{"compound": "gas-phase dissociative ionization e⁻ + YCl3(PMe3) → YCl2(PMe3) + Cl⁺ + 2 e⁻", "method": "ωB97M-V//ωB97X-D3(BJ)", "remark": "not checked against measurements", "Eth (thermochemical, 0 K) [eV]": 18.82}
{"compound": "gas-phase ion-pair formation e⁻ + LaH(NEtMe)2 → La(NEtMe)2⁺ (rearranged) + H⁻ + e⁻", "method": "ωB97M-V//ωB97X-D3(BJ)", "remark": "not checked against measurements", "Eth (thermochemical, 0 K) [eV]": 6.64}
{"compound": "gas-phase ion-pair formation e⁻ + PH(NEt2)2 → P(NEt2)2⁺ + H⁻ + e⁻", "method": "B2GP-PLYP-D3(BJ)//ωB97X-D3(BJ)", "remark": "not checked against measurements", "Eth (thermochemical, 0 K) [eV]": 7.76}
{"compound": "gas-phase dissociative ionization e⁻ + Co(acac)(C2H4) → Co(C2H4) + acac⁺ (rearranged) + 2 e⁻", "system": "acac: acetylacetonato", "method": "ωB97M-V//ωB97X-D3(BJ)", "remark": "not checked against measurements; a ground state's spin is unsure; spin-contaminated", "Eth (thermochemical, 0 K) [eV]": 12.96}